TiInO3 (R3c) / revPBE (remark: doubtful: it includes the strain energy of another functional's geometry) / formation enthalpy: -2.01 eV atom⁻¹
OsGa3(001) slab (P4_2/mnm), 10.1 Å thick layer / GGA-PBEsol / average nearest-neighbor distance ⟨dNN⟩: 2.462 Å / vertical distance between the film's topmost and bottommost nuclei: 9.658 Å / shortest nearest-neighbor distance: 2.422 Å
Be2BrCl3 (Cm) / r²SCAN+D3(BJ) (remark: doubtful) / cell length c: 5.255 Å
VCoCuAl(110) slab (P4mm), 3.9 Å thick layer / SevenNet-l3i5 (machine-learned potential) / surface energy σ: 1.96 J/m^2
ScGe2SbTe5 (P3m1), neutral Te monovacancy (V_{Te}) (next to 3 Sb), 36 atoms/cell / LDA / calculated width of the largest electronic gap close to EF: 0.265 eV / calculated E_gap (HOMO-LUMO): 0.000 eV
Cd3SSeTe(010) slab (Cm), 8.7 Å thick layer / AM05 / surface energy σ: 0.27 J/m^2
strontium titanate (SrTiO3) (P4/mmm), +1.5% biaxial strain in the (001) plane / AM05 / calculated width of the largest electronic gap close to EF: 1.731 eV / calculated E_gap (HOMO-LUMO): 1.731 eV [expt.: unstrained SrTiO3 (perovskite): band gap = 3.2 eV (indirect, approximate)]
MgYAuPb (I-4m2), neutral Au-on-Pb antisite defect (Au_{Pb}), 32-atom supercell at -1% (001) epitaxial strain / GGA-PBE / mean outward displacement of first-shell atoms from the defect site: -0.148 Å / max. displacement of host atoms: 0.162 Å